First-principles data

crystal	case	method	remark	O 1s core ionization energy (relative to the vacuum level of the surface with no adsorbate, calibrated using one experimental peak) [eV]	O 1s chemical shift referenced to the substrate's own O 1s line [eV]
silanol-terminated SiO₂ (α-cristobalite, (101) face) with 4.9 single ≡Si–OH sites per nm²	surface O atom (bonded to H, and to S of the adsorbate; accepting an H bond from O, donating an H bond to O; 0.5 Å above the adsorbate-free surface's top heavy atom) beside reacted atomic S (turned into HOS (with OH from the slab, on Si)), adsorbed at an areal density of 0.61/nm²	PBEsol ΔSCF on r²SCAN+rVV10 geometries	its lab check passed, but had no case like this; other products may be lower	538.64	0.70